According to r2SCAN+rVV10, C8H5F in No. 14 has an avg. Bader vol. (C) of 12.1 Å3, an avg. Bader vol. (H) of 6.4 Å3 and an avg. Bader vol. (F) of 16.1 Å3.